DFT results

Crystal, Space group, Case, Functional, Remark, Result
diamond-cubic Ge, -, S_Ge–Al_Ge pair, HSE, shallow levels aren't counted, highest stable charge state 1 e; q_min (most negative stable charge) -1 e
Dy2Pd2In, "P4/mbm, No. 127", "(100) facet, In termination above Pd and, on the other side, Pd termination above Dy", r²SCAN, -, surface energy γ̄ (mean of top and bottom surfaces) 1.34 J/m²; mean surface stress (f_xx + f_yy)/2 (tension positive) 0.6 N/m
Ag2Ni2TeO6, C2/m, "(001) surface, ending in half a plane of Ag over 3 O, from the bulk band edges", r²SCAN+U, -, conduction band minimum below the vacuum level 2.84 eV
HgZnS2, "P-4m2, No. 115", "S_Zn, defect formation energy minimized over growth conditions", r²SCAN with HSE06 band edges, -, midgap formation energy 1.80 eV
Ta2GaC MAX phase, P63/mmc, "(10-11) surface, ending in C over Ga and, on the other side, ending in Ga over Ta", r²SCAN, -, surface energy γ̄ (mean of top and bottom surfaces) 2.37 J/m²; mean surface stress (f_xx + f_yy)/2 (tension positive) 1.6 N/m
NiSbF, "Pmmn, No. 59", "(010) facet, a half layer of NiSbF termination above NiSbF", r²SCAN, -, direction-averaged surface stress (tensile positive) -2.0 N/m
beta-K2CrO4, -, "(100) facet, K termination above 3 O, Cr and KO, from the bulk band edges", HSE, -, ionization potential 7.36 eV
Ta4N5, I4/m, "N migration by the vacancy mechanism, path: the easiest", r²SCAN on a learned potential's paths, -, migration energy ΔE_m 3.54 eV
SiSeS, "Ima2, No. 46", "(010) facet, Se termination above S", r²SCAN+rVV10, -, surface energy 0.11 J/m²
Sr2Sn, "Pnma, No. 62", "N_Sn, defect formation energy minimized over growth conditions", r²SCAN with HSE06 band edges, -, defect formation energy at the valence band maximum (q = +1) 0.90 eV; defect formation energy at the valence band maximum (q = 0) 1.23 eV; defect formation energy at the valence band maximum (q = -1) 2.04 eV; defect formation energy at the valence band maximum (q = -2) 2.79 eV
Ca4GeN4, P21/c, Ge vacancy, r²SCAN with HSE06 band edges, -, unpaired-electron count n_unp at a net charge of -2 0.00
Ge3SeS2, P21/m, "interstitial S, in the growth that favours it most", r²SCAN+rVV10 with HSE06 band edges, further charges may be stable, defect formation energy at the valence band maximum (q = 0) 1.30 eV; defect formation energy at the valence band maximum (q = -2) 2.74 eV
L12 TaIr3, "Pm-3m, No. 221", "V_Ir⁰, μ_Ir at the Ir-rich limit", r²SCAN, -, E_f 3.27 eV
AgGaTeSe, Cc, -, r²SCAN+rVV10, -, theoretical band gap E_g 0.78 eV
K4Ge(P2S6)2, "C2/c, No. 15", "(11-1) facet, S termination above a half layer of K, S, S and K, from the bulk band edges", r²SCAN+rVV10, -, ionization potential 5.46 eV
Ba2LaMoO6, C2/m, "(31-1) surface, ending in O over O and O", r²SCAN+U, -, surface energy 0.75 J/m²
OsSbSe, "P2_1/c, No. 14", F_Se, r²SCAN with HSE06 band edges, -, emission bandwidth at 300 K for electron capture by a center of charge 0 0.27 eV
Dy2OS2, "Pnma, No. 62", "V_S, 4c site (0.4, 0.25, 0.01)", HSE, further charges may be stable; 4f levels left out, charge-state transition level (+2/+1) referenced to the VBM 2.06 eV; charge-state transition level (+2/+1) under the CBM 1.07 eV; charge-state transition level (+1/0) referenced to the VBM 2.74 eV; charge-state transition level (+1/0) under the CBM 0.39 eV
Sr2Zn4AlSi3, "P-4m2, No. 115", "(112) facet, ZnSi termination above Sr2Zn2AlSi", r²SCAN, -, change in distance of the outermost Zn atoms from the slab midplane on relaxation -0.36 angstrom; change in distance of the outermost Si atoms from the slab midplane on relaxation 0.15 angstrom
Bi2Te2O5(TeO3)2, "P2_1/c, No. 14", Te_i, r²SCAN with HSE06 band edges, -, charge-state transition level (-1/-2) referenced to the VBM 2.61 eV; charge-state transition level (-1/-2) under the CBM 1.46 eV
α-quartz SiO2, P3221, vacancy of Si next to interstitial Li, HSE, the atom fills the vacancy; v_Si–Li_i(-3) may not be converged; shallow levels aren't counted, q_min (most negative stable charge) -3 e
NdRh2P2, "P4/nmm, No. 129", "(101) facet, P termination above Rh", r²SCAN, -, surface energy 1.16 J/m²
MgNiIr, "Imma, No. 74", "(001) facet, a half layer of Ni termination above Mg", r²SCAN, -, surface energy 1.80 J/m²
tetragonal zircon BiVO4, "I4_1/amd, No. 141", native vanadium interstitial, r²SCAN with HSE06 band edges, further charges may be stable, charge-state transition level (+5/+4) referenced to the VBM 1.46 eV; charge-state transition level (+5/+4) under the CBM 2.28 eV; charge-state transition level (+4/+3) referenced to the VBM 1.75 eV; charge-state transition level (+4/+3) under the CBM 1.99 eV; charge-state transition level (+3/+2) referenced to the VBM 2.32 eV; charge-state transition level (+3/+2) under the CBM 1.42 eV